{"formula": "RuNiSi₄", "sg": "R3̄m", "case": "external pressure of 8 GPa", "xc": "SCAN", "density of states within about 0.2 eV of the Fermi level [states/eV per atom]": 0.294}
{"formula": "HfPdAl", "sg": "F4̄3m", "xc": "optB88-vdW", "density of states within about 0.2 eV of the Fermi level [states/eV per atom]": 1.791, "mean Fermi velocity [10⁵ m/s]": 1.494}
{"formula": "CrW₃C₂N₂", "sg": "Fmm2", "xc": "WC", "density of states within about 0.2 eV of the Fermi level [states/eV per atom]": 0.377}
{"formula": "monoclinic WP₂", "case": "uniaxially strained by -1.5% along [010]", "xc": "DFT (PBE)", "density of states within about 0.2 eV of the Fermi level [states/eV per atom]": 0.269}
{"formula": "NbCr2Si6", "sg": "C222", "xc": "TPSS", "density of states within about 0.2 eV of the Fermi level [states/eV per atom]": 0.445}
{"formula": "PaC", "sg": "Fm3̄m", "xc": "DFT (LDA)", "density of states within about 0.2 eV of the Fermi level [states/eV per atom]": 0.816, "mean Fermi velocity [10⁵ m/s]": 4.833}
{"formula": "BaCaNb₂O₆", "sg": "P4/mmm", "case": "shear strain of +3.6% between the [001] and [110] directions", "xc": "DFT (PBEsol)", "density of states within about 0.2 eV of the Fermi level [states/eV per atom]": 0.237, "energy relative to the unstrained cell [meV/atom]": 2.987, "shear stress [GPa]": 2.038}
{"formula": "KYIn2Sb2", "sg": "Pmm2", "case": "at 3 GPa", "xc": "DFT (PBE)", "density of states within about 0.2 eV of the Fermi level [states/eV per atom]": 0.297}